Crystal & Space group & System & Theory & Remark & Total magnetic moment per atom [μB per atom] \\
\hline
MnFe2F8 & I-42m & (101) surface, 8.7 Å film & DFT-HSE06 & not the ground state & 1.36 \\
Cd2CoAs2O8 & P-1 & - & DFT-HSE06 & - & 0.23 \\
WV3Se8 & Cm & - & HSEsol & - & 0.25 \\
URh2Ge2 (1 0 0) & P4/nmm & thickness t = 8.3 Å & rev-vdW-DF2 & not the ground state & 0.36 \\
Gadox (Gd2O2S) & - & (10-11) surface, thickness t = 11.8 Å & DFT-r2SCAN & - & 2.80 \\
CrOCl & Pmmn & ultrathin sheet, 2 monolayers & DFT-HSE06 & - & 1.00 \\
Cs2NiBr5 & I4mm & (100) surface, 11.3 Å film & r2SCAN+rVV10 & - & 0.12 \\
TiVO4 & C2221 & (110) surface, 9.2 Å film & DFT-HSE06 & - & 0.17 \\
MnFeSi2 & P21 & - & DFT-r2SCAN & - & 0.76 \\
CoPd3 (1 1 0) & P4/mmm & thickness t = 7.6 Å & HSE12s & - & 0.79 \\
Ti2ZrMoS8 & C2/m & - & DFT-HSE06 & - & 0.17 \\
A15 Fe & Pm-3n & (001) surface, 7.2 Å film & DFT-HSE06 & - & 2.98 \\